Simulation summary

Formula	Symmetry	Theory	Result
Na₂SeO₄	#14	HSE06 hybrid DFT	calculated minimum direct band gap 3.69 eV
YAgCs₂Br₆	#87	HSE06 hybrid DFT	calculated minimum direct band gap 4.96 eV; calculated band gap including spin-orbit coupling 4.49 eV; mass density 4.30 g/cc; energy above the lowest-energy combination of other phases 5 meV/atom